First-principles data

With r2SCAN+D4, we obtain for As1 Ge1 Hf1 Pt2 Sc1 in P2₁/m a mass per unit volume of 12.54 g/cc and an electronic density of states at the Fermi level N(EF) of 0.056 per eV per atom.

With DFT (r2SCAN), we obtain for Ba1 Mn3 S4 in Pnma a mass per unit volume of 3.77 g/cc, an energy above the convex hull of competing phases of 125 meV/atom and an E_coh per atom of 4.28 eV atom⁻¹.

Calculations on Pb2Ni2O7 in Fd-3m (no spin) with DFT (r2SCAN) yield a mass per unit volume of 8.82 g/cc, an E_coh per atom of 4.06 eV atom⁻¹ and an electronic density of states at the Fermi level N(EF) of 1.049 per eV per atom.

Calculations on ordered Ta₀.₅Nb₀.₅Os₄ in Amm2 with DFT (r2SCAN) yield a mass per unit volume of 20.11 g/cc, an energy above the convex hull of competing phases of 65 meV/atom, an E_coh per atom of 7.94 eV atom⁻¹ and an electronic density of states at the Fermi level N(EF) of 0.65 per eV per atom.